DFT results

r2SCAN+rVV10 with HSE06 band edges gives the MoTeSe/MoTe<sub>2</sub> vdW heterojunction a conduction band discontinuity ΔE<sub>c</sub> (positive if higher in MoTeSe) of -0.392 eV.